## Sr4MgZn3 in Pmm2, neutral Mg-on-Sr antisite (next to 7 Zn), 32-atom cell, from the pure elements
HSE results
remark: doubtful: it includes the strain energy of another functional's geometry
defect formation enthalpy ΔHf: 0.47 eV

## SnPd5Ge in P4/mmm, point defect Pd_Sn^{×}, 28-atom cell, from the pure elements
GGA-PBEsol results
defect formation enthalpy ΔHf: 2.23 eV